First-principles data

ZnCN2 (space group I-42d) was studied in DFT-r2SCAN (remark: signs depend on the cell's orientation), where its second-harmonic coefficient (d14) equals -0.25 pm/V.